Calculated properties

Compound; System; Theory; Remark; Energy of the saddle point relative to the starting site (without zero-point energy) [eV]
inward diffusion of N at the stepped Ru(10-15) surface; the most weakly bound atom of an adsorbed layer of 4.9 N atoms/nm² (5 per cell), with the others left on the surface, from its most stable site up to 2.15 Å deep to that 2.15 to 4.3 Å deep; RPBE on rescaled rev-vdW-DF2 geometries; "not checked against measurements; not the effective barrier, as the route passes a lower minimum that would trap the atom"; 2.32
O migration toward the interior of rhodium at its stepped (211) surface; O areal density 1.4 nm⁻², from the energetically preferred site in the top 2.15 Å to that 2.15–4.3 Å below the surface; RPBE on rescaled rev-vdW-DF2 geometries; "not checked against measurements; not the effective barrier, as the route passes a lower minimum that would trap the atom"; 2.06
inward migration of N at the NiAl(100) surface with Al termination; N coverage 10.6 nm⁻² (7 per cell), least strongly bound atom, lowest-energy subsurface site at depth ≤ 2.15 Å → lowest-energy site at depth 2.15–4.3 Å, others stay on the surface; r2SCAN+rVV10 on rescaled rev-vdW-DF2 geometries; "not checked against measurements; metastable, as a structure with another adatom moved lies lower; not the effective barrier, as the route passes a lower minimum that would trap the atom"; 3.66